Calculated properties

Calculations on triclinic SnC₂N₂O₂ [No. 2] with HSE06 yield a computed direct gap E_g,dir of 4.657 eV.

Calculations on zinc-blende CuBr with r2SCAN yield a computed direct gap E_g,dir of 0.896 eV. As measured, CuBr (F-43m) has a band gap of 2.94 eV (cubic, 293 K).

With r2SCAN, we obtain for orthorhombic ThMg₂S₄ [No. 65] a computed direct gap E_g,dir of 2.943 eV.

With r2SCAN, we obtain for half-Heusler PtHfGe (+2.4% biaxial strain in the (111) plane, other dimensions held) a computed direct gap E_g,dir of 1.036 eV.

Calculations on Cs3TaO2S2 [Imm2] (at 1 GPa) with DSH yield a computed direct gap E_g,dir of 5.738 eV.

With HSE06, we obtain for cubic InPtZrLi [No. 216] (+2% biaxial strain in the (001) plane, other dimensions held) a computed direct gap E_g,dir of 1.946 eV.

Calculations on monoclinic Li₂ThSr₂Se₅ [No. 12] with HSE06 yield a computed direct gap E_g,dir of 2.374 eV and a hole eff. mass (directional harmonic avg.) of 0.534 m₀.

With HSE06, we obtain for monoclinic Sn₂Ge₂SSe₃ [No. 6] a computed direct gap E_g,dir of 1.508 eV.

With LDA, we obtain for trigonal Sr₃OSe₂ [No. 164] (on the lattice of Sr3OS2) a computed direct gap E_g,dir of 2.338 eV.

With r2SCAN, we obtain for orthorhombic AlInPAs [No. 25] (+1% biaxial strain in the (001) plane) a computed direct gap E_g,dir of 1.547 eV.

With HSE06, we obtain for tetragonal ordered MgS₀.₅Se₀.₅ [No. 115] (-1.2% uniaxial strain along [001]) a computed direct gap E_g,dir of 3.880 eV.

With HISS, we obtain for YSc3C2Se2 [P3m1] (on the lattice of YSc3C2S2) (remark: doubtful) a computed direct gap E_g,dir of 1.482 eV.

With r2SCAN0, we obtain for monoclinic Au₂RbCs₃P₂ [No. 6] (-3% biaxial strain in the (001) plane) a computed direct gap E_g,dir of 2.182 eV.

With evGW0@PBEsol, we obtain for monoclinic ordered Al₂Se₁.₅S₁.₅ [No. 8] (+1% uniaxial strain along [001]) a computed direct gap E_g,dir of 2.708 eV.

With PBEsol, we obtain for tetragonal ordered AlAs₀.₄Sb₀.₆ [No. 119] (-1% biaxial strain in the (001) plane) a computed direct gap E_g,dir of 0.712 eV.

Calculations on rhombohedral AgYSeTe [No. 166] with PBE0+SOC yield a computed direct gap E_g,dir of 2.880 eV.

Calculations on InAl3Sb2P2 [P3m1] (+1% uniaxial strain along [1-100]) with MGGAC yield a computed direct gap E_g,dir of 1.171 eV.

Calculations on wolframite TaInO₄ (+0.5% biaxial strain in the (001) plane) with r2SCAN yield a computed direct gap E_g,dir of 4.434 eV.

Calculations on rhombohedral In₄ZnMgO₈ [No. 160] with r2SCAN+D3(BJ)-ATM yield a computed direct gap E_g,dir of 1.883 eV.

Calculations on Sr2HfS4 [I4/mmm] with HSE06 yield a computed direct gap E_g,dir of 1.690 eV and a median optical transition energy of 6.168 eV.

Calculations on Pb6CdSe7 [I4/mmm] with GW (G₀W₀@r2SCAN) yield a computed direct gap E_g,dir of 0.942 eV.

With r2SCAN50, we obtain for MgHgZn2Se4 [P-4m2] (-3% biaxial strain in the (001) plane) (remark: doubtful: differences from other cells or methods may come from unequal k-meshes, smearings or other settings) a computed direct gap E_g,dir of 4.031 eV.

Calculations on rhombohedral AlInMgO₄ [No. 160] with PBEsol0 yield a computed direct gap E_g,dir of 5.145 eV.

Calculations on monoclinic Nb₂Ba₂O₇ [No. 12] (+3% uniaxial strain along [010], other dimensions held) with PBEsol yield a computed direct gap E_g,dir of 4.317 eV.